Simulation summary

ωB97M-V//r2SCAN+rVV10 predicts that the reaction Hf(acac)3* + F* + Sn(acac)2(g) → Hf(acac)4* + SnF(acac)(g) at a top Hf atom (originally bonded to already come out onto the surface, 6.3 Å from its site, and has 6 F) on fluorinated m-HfO₂(1̄11) with 18.3 F/nm² (in a rebuilt form of the surface, 1.31 nm² cell) (remark: not checked against measurements; a state may be metastable; crowded by its periodic images; the surface has many rebuilt forms, and lower ones may exist; the surface is metastable, as it has a lower form) has a ΔE_rxn for the ligand-uptake step of 0.33 eV.
HSE06-D3(BJ)//r2SCAN+rVV10 predicts that the reaction AlBr2* + F* + SiBr4(g) → AlBr3* + SiFBr3(g) at a top Al atom (originally bonded to 3 F and 3 O) on fluorinated α-Al₂O₃(0001) with 10.2 F/nm² (in a rebuilt form of the surface, 1.37 nm² cell) (remark: not checked against measurements; a state may be metastable; the starting site has a lower form; the surface has many rebuilt forms, and lower ones may exist) has a ΔE_rxn for the ligand-uptake step of -0.18 eV.
rev-vdW-DF2//r2SCAN+rVV10 gives the reaction HfI2* + F* + HI(g) → HfI3* + HF(g) at a top Hf atom (originally bonded to 6 F) on HfF₄ surface with (100) orientation (1.52 nm² cell) (remark: not checked against measurements; a state may be metastable) a ΔE_rxn for the ligand-uptake step of 0.99 eV.
ωB97M-V//r2SCAN+rVV10 gives the reaction Li* + F* + HCl(g) → LiCl* + HF(g) at a top Li atom (originally bonded to 5 F) on LiF surface with (100) orientation (1.18 nm² cell) (remark: not checked against measurements) a ΔE_rxn for the ligand-uptake step of 0.25 eV.